Bi2CaO4 (R-3m)
functional: HSE06+D3
magnetization M: 0.0 μB/atom